1. the gas-phase reaction Sr(thd)2 → Sr(thd) + thd, thd: 2,2,6,6-tetramethyl-3,5-heptanedionato: a collision-limit estimate on PBE0-D3(BJ) (remark: not checked against measurements) upper bound on log10(k∞/s⁻¹) at 200 °C -32.0, upper bound on log10(k∞/s⁻¹) at 300 °C -22.6, upper bound on log10(k∞/s⁻¹) at 400 °C -16.0
2. gas-phase reaction PCl2I → PCl2 + I: a collision-limit estimate on ωB97M(2)//PBE0-D3(BJ) (remark: not checked against measurements) upper bound on log10(k∞/s⁻¹) at 200 °C -4.4, upper bound on log10(k∞/s⁻¹) at 300 °C -0.8, upper bound on log10(k∞/s⁻¹) at 400 °C 1.7
3. gas-phase reaction Ti(CH2Ph)(NMe2)3 → Ti(NMe2)3 + CH2Ph: a collision-limit estimate on ωB97M-V//PBE0-D3(BJ) (remark: not checked against measurements; unsure, as CCSD(T) disagrees) upper bound on log10(k∞/s⁻¹) at 200 °C -5.5, upper bound on log10(k∞/s⁻¹) at 300 °C -1.0, upper bound on log10(k∞/s⁻¹) at 400 °C 2.1
4. gas-phase reaction [GaEtCl2]2 → 2 GaEtCl2: a collision-limit estimate on ωB97M-V//PBE0-D3(BJ) (remark: not checked against measurements) upper bound on log10(k∞/s⁻¹) at 200 °C 8.1, upper bound on log10(k∞/s⁻¹) at 300 °C 10.1, upper bound on log10(k∞/s⁻¹) at 400 °C 11.6
5. gas-phase reaction GeMe3(NMe2) → GeMe3 + NMe2: a collision-limit estimate on ωB97M-V//PBE0-D3(BJ) (remark: not checked against measurements) upper bound on log10(k∞/s⁻¹) at 200 °C -15.1, upper bound on log10(k∞/s⁻¹) at 300 °C -9.1, upper bound on log10(k∞/s⁻¹) at 400 °C -4.9
6. gas-phase reaction AlCl2(NEt2) → AlCl(NEt2) + Cl: a collision-limit estimate on PBE0-D3(BJ) (remark: not checked against measurements) upper bound on log10(k∞/s⁻¹) at 200 °C -35.8, upper bound on log10(k∞/s⁻¹) at 300 °C -26.5, upper bound on log10(k∞/s⁻¹) at 400 °C -20.0
7. gas-phase reaction ZrF(OH)3 → Zr(OH)3 + F: a collision-limit estimate on r2SCAN-D4//PBE0-D3(BJ) (remark: not checked against measurements) upper bound on log10(k∞/s⁻¹) at 200 °C -54.4, upper bound on log10(k∞/s⁻¹) at 300 °C -42.1, upper bound on log10(k∞/s⁻¹) at 400 °C -33.4
8. the gas-phase reaction CoI(CO)4 → Co(CO)4 + I: a collision-limit estimate on ωB97M-V//PBE0-D3(BJ) (remark: not checked against measurements; unsure, as CCSD(T) disagrees) upper bound on log10(k∞/s⁻¹) at 200 °C 1.9, upper bound on log10(k∞/s⁻¹) at 300 °C 4.5, upper bound on log10(k∞/s⁻¹) at 400 °C 6.4
9. gas-phase reaction Ba(OiPr)2 → Ba(OiPr) + OiPr: a collision-limit estimate on ωB97M(2)//PBE0-D3(BJ) (remark: not checked against measurements) upper bound on log10(k∞/s⁻¹) at 200 °C -24.5, upper bound on log10(k∞/s⁻¹) at 300 °C -16.9, upper bound on log10(k∞/s⁻¹) at 400 °C -11.6
10. gas-phase reaction W(OEt)5 → W(OEt)4 + OEt: a collision-limit estimate on ωB97M-V//PBE0-D3(BJ) (remark: not checked against measurements) upper bound on log10(k∞/s⁻¹) at 200 °C -14.3, upper bound on log10(k∞/s⁻¹) at 300 °C -8.4, upper bound on log10(k∞/s⁻¹) at 400 °C -4.2
11. the gas-phase reaction Fe(C6H6)(cod) → Fe(C6H6) + cod, cod: 1,5-cyclooctadiene: a collision-limit estimate on ωB97M-V//PBE0-D3(BJ) (remark: not checked against measurements; the functionals disagree widely; spin-contaminated) upper bound on log10(k∞/s⁻¹) at 200 °C -1.3, upper bound on log10(k∞/s⁻¹) at 300 °C 2.6, upper bound on log10(k∞/s⁻¹) at 400 °C 5.3
12. gas-phase reaction GaMe2(NHMe) → GaMe2 + NHMe: a collision-limit estimate on PBE0-D3(BJ) (remark: not checked against measurements) upper bound on log10(k∞/s⁻¹) at 200 °C -19.0, upper bound on log10(k∞/s⁻¹) at 300 °C -12.4, upper bound on log10(k∞/s⁻¹) at 400 °C -7.8
13. gas-phase reaction PH2(nPr) → PH2 + nPr: a collision-limit estimate on r2SCAN-D4//PBE0-D3(BJ) (remark: not checked against measurements) upper bound on log10(k∞/s⁻¹) at 200 °C -10.0, upper bound on log10(k∞/s⁻¹) at 300 °C -4.9, upper bound on log10(k∞/s⁻¹) at 400 °C -1.3
14. gas-phase reaction Ru(CO)4(PMe3) → Ru(CO)3(PMe3) + CO: a collision-limit estimate on r2SCAN-D4//PBE0-D3(BJ) (remark: not checked against measurements) upper bound on log10(k∞/s⁻¹) at 200 °C 1.1, upper bound on log10(k∞/s⁻¹) at 300 °C 4.2, upper bound on log10(k∞/s⁻¹) at 400 °C 6.4
15. gas-phase reaction ZnMe2(py) → ZnMe2 + pyridine, py: pyridine: a collision-limit estimate on r2SCAN-D4//PBE0-D3(BJ) (remark: not checked against measurements; at the collision or kT/h limit) upper bound on log10(k∞/s⁻¹) at 200 °C 13.0
16. the gas-phase reaction Pb(OtBu)2 → Pb(OtBu) + OtBu: a collision-limit estimate on ωB97M(2)//PBE0-D3(BJ) (remark: not checked against measurements) upper bound on log10(k∞/s⁻¹) at 200 °C -11.7, upper bound on log10(k∞/s⁻¹) at 300 °C -6.1, upper bound on log10(k∞/s⁻¹) at 400 °C -2.2